Simulation summary

Within r2SCAN+U, ZnCr3O(PO4)3 [P21/m] is found to have an average Zn Bader charge of 1.47 e, an average Cr Bader charge of 1.96 e, an average P Bader charge of 3.89 e and an average O Bader charge of -1.46 e. Within r2SCAN+rVV10, Br6InLi3 [C2/c, no. 15] is found to have an average Li Bader charge of 0.91 e, an average In Bader charge of 1.53 e and an average Br Bader charge of -0.71 e. BNNiY [P4/nmm, no. 129] was studied in r²SCAN, where its average Y Bader charge equals 1.92 e, its average Ni Bader charge equals -0.21 e, its average B Bader charge equals 0.43 e and its average N Bader charge equals -2.14 e. EuCl2·2H2O [C2/c, no. 15] was studied in r2SCAN+rVV10, where its average Eu Bader charge equals 1.64 e, its average O Bader charge equals -1.26 e, its average H Bader charge equals 0.61 e and its average Cl Bader charge equals -0.78 e. CaMg4Zn2 [P4_2/mnm, no. 136] was studied in r²SCAN, where its average Ca Bader charge equals 1.38 e, its average Mg Bader charge equals 1.13 e and its average Zn Bader charge equals -2.86 e. Within r2SCAN+rVV10, C18H12CuS12 [P-1] is found to have an average Cu Bader charge of 0.66 e, an average C Bader charge of -0.19 e, an average H Bader charge of 0.04 e and an average S Bader charge of 0.19 e. MoO5S [P-1, no. 2] was studied in r2SCAN+U, where its average Mo Bader charge equals 2.43 e, its average S Bader charge equals 4.13 e and its average O Bader charge equals -1.31 e. CaGa4Ir2Ni [R-3m, no. 166] was studied in r²SCAN, where its average Ca Bader charge equals 1.40 e, its average Ni Bader charge equals -0.06 e, its average Ir Bader charge equals -1.38 e and its average Ga Bader charge equals 0.35 e. NiMn3Cm4O12 [P-1, no. 2] was studied in r2SCAN+U, where its average Ni Bader charge equals 1.33 e, its average Mn Bader charge equals 1.86 e, its Bader partial charge averaged over Cm sites equals 2.13 e and its average O Bader charge equals -1.28 e. Ca5ClO12P3 [P6_3/m, no. 176] was studied in r²SCAN, where its average Ca Bader charge equals 1.66 e, its average P Bader charge equals 3.87 e, its average O Bader charge equals -1.59 e and its average Cl Bader charge equals -0.83 e. Within r2SCAN+U, K2Co(SeO3)2 [C2/m] is found to have an average K Bader charge of 0.87 e, an average Co Bader charge of 1.43 e, an average Se Bader charge of 1.98 e and an average O Bader charge of -1.19 e. BrHg2Tl [Cmcm, no. 63] was studied in r2SCAN+rVV10, where its average Hg Bader charge equals 0.00 e, its average Tl Bader charge equals 0.63 e and its average Br Bader charge equals -0.63 e.